First-principles data

BaCu2F6 in P21/m, no. 11 | r²SCAN and HSE06 | ωLO,max: 548 1/cm
Ba3TeS2 in P-3m1, no. 164 | r²SCAN and r²SCAN+rVV10 | ωLO,max: 237 1/cm
ordered Ba0.25Sr0.75CoO3 in P1, no. 1 | r²SCAN+U and PBEsol+U | ωLO,max: 683 1/cm
Mg2Cd3Se5 in I-4m2 | r²SCAN and r²SCAN+rVV10 | ωLO,max: 320 1/cm
RbLaMo2O8 in P4/nnc, no. 126 | DFT-r2SCAN | ωLO,max: 927 1/cm
Zn(IO3)2 in P21, no. 4 | DFT-r2SCAN | ωLO,max: 824 1/cm
Ga2Te5 in I4/m, no. 87 | r²SCAN and r²SCAN+rVV10 | ωLO,max: 217 1/cm
ordered In0.875Al0.125P in F-43m, no. 216 | r²SCAN and r²SCAN+rVV10 | ωLO,max: 398 1/cm
C10H10CuN6O6 in P-1, no. 2 | r²SCAN+rVV10 and HSE06 | ωLO,max: 3246 1/cm
BaSr3Bi2O in I4mm, no. 107 | r²SCAN and r²SCAN+rVV10 | ωLO,max: 301 1/cm
CaCuSeF in P4/nmm, no. 129 | DFT-r2SCAN | ωLO,max: 431 1/cm
Ca3Cr2O8 in C2, no. 5 | r²SCAN+U and HSE06 | ωLO,max: 983 1/cm